First-principles data

Compound & Space group & Theory & Result \\
\hline
CaFe2Ga & Pmma & r2SCAN meta-GGA & heat of formation -0.13 eV/atom \\
Na2Cu2ZrS4 & C2/m, no. 12 & r²SCAN with spin–orbit coupling & spin splitting ΔEVB 0.00 meV; valence-band spin-splitting coefficient α 0.00 eV Å; conduction-band spin splitting 0.00 meV; k-linear conduction-band spin-splitting coefficient 0.00 eV Å \\
C4H8N10O4 & P21/c, no. 14 & r²SCAN+rVV10 & elastic tensor component C46 -14.3 GPa \\
gamma-ZrH & P42/mmc & r2SCAN meta-GGA & elastic tensor component C11 196 GPa; elastic tensor component C12 57.7 GPa; elastic tensor component C13 93.8 GPa; elastic tensor component C33 198 GPa; elastic tensor component C44 64.0 GPa; elastic tensor component C66 8.7 GPa \\